Computed values

GGA-PBE run on CsSrCl3 in Cmcm, no. 63 finished: electron effective mass m* = 0.43 mₑ
PBEsol+D3(BJ) run on BiSbSe2Te in R3m, sheet, 1 layer finished: electron effective mass m* = 0.10 mₑ